EuCuTeF [P4/nmm]; PBEsol+SOC; largest spin moment on one atom 6.607 μB; largest orbital moment on one atom, in size 0.082 μB
cubic perovskite strontium ferrate(IV) [Pm-3m], uud spin arrangement; DFT-PBEsol; largest spin moment on one atom 2.799 μB; energy relative to the parallel start 211.6 meV per Fe atom; density of states within about 0.4 eV of the Fermi level 0.431 states/eV per atom; spin polarisation near the Fermi level -24.05 %; vs lab value: SrFeO3 (cubic perovskite, Pm-3m): ordered moment 2.7 μB (for Fe, 77 K, stoichiometric, helical order)